DFT-r2SCAN predicts that a neutral P vacancy in Ca2Be4As3P (P1) (50-atom cell, chemical potentials of the pure elements) has a formation energy of 4.31 eV.